We ran PBEsol on an isolated W adatom on Ti(0001) (remark: the program warned about an electronic state; functionals disagree on its spin) and found that its adatom–Ti bond length (shortest) at the most stable site is 2.38 Å, its adsorption height at the most stable site, measured from the clean surface's topmost atom is 1.54 Å and its adatom local spin magnetic moment, magnitude, by Hirshfeld analysis at the energetically most favourable site is 0.01 μ_B.

When S adatom on bare TiN(111), Ti-terminated is calculated with rev-vdW-DF2 (remark: the program warned about an electronic state), the closest Ti separation at the diffusion saddle point (lowest-barrier hop) is 2.35 Å, the z$_{TS}$ − z$_{top}$(clean) for the lowest-barrier hop is 1.78 Å, the Bader charge at the saddle point of the lowest-barrier hop is -1.09 e and the absolute Hirshfeld spin moment of the adatom at the saddle point of the easiest hop is 0.01 μ_B.